Calculated properties

1. RuO(Me-amd) adsorbed on Ru(10-11), Me-amd: N,N'-dimethylacetamidinate: r2SCAN+rVV10//rev-vdW-DF2 (remark: the same calculation in rev-vdW-DF2 missed its lab check) E_f [Ru(s)/CH4(g)/NH3(g)/H2O(g)/H2(g) references] 2.71 eV
2. atomic H on N-precovered Mo(110) (6.8 N/nm²), surface cell area 1.75 nm²: rev-vdW-DF2 (remark: this method missed its lab check on clean surfaces) formation energy E_f with respect to gaseous H2 -0.58 eV